Simulation summary

rev-vdW-DF2 run on decomposition of *HCOOH to *HCO and *OH on CO-modified Mo(110) (CO coverage 10.7 nm⁻²), slab area 1.12 × 10⁻¹⁴ cm² per cell (remark: the barrier may be too high, as the path starts above the reactants' lowest state) finished: transition-state C–O bond length for the bond being broken = 1.88 Å, ν_imag of the transition state (magnitude, slab frozen) = 204 cm^-1, net QTAIM charge on the adsorbate in the transition state = -0.93 e, ΔZPE‡ (forward) = -0.10 eV
rev-vdW-DF2 run on the reaction CH3OH* → CH3* + OH* on Ru(0001) precovered with 3.1 Me-amd per nm², 1.59 nm² cell, Me-amd: N,N'-dimethylacetamidinate (remark: the barrier may be too low, as DFT didn't follow the whole path) finished: transition-state C–O bond length for the bond being broken = 2.16 Å, ν_imag of the transition state (magnitude, slab frozen) = 328 cm^-1, net QTAIM charge on the adsorbate in the transition state = -0.45 e, ΔZPE‡ (forward) = -0.16 eV
rev-vdW-DF2 run on CCCC(C)O* → CCCCC* + O* step on a η2-CuAl(001) slab with Al/Cu termination, Miller indices referred to axes b < c < a (remark: the surface itself rearranges) finished: transition-state C–O bond length for the bond being broken = 1.85 Å, ν_imag of the transition state (magnitude, slab frozen) = 386 cm^-1, net QTAIM charge on the adsorbate in the transition state = -4.17 e, ΔZPE‡ (forward) = -0.08 eV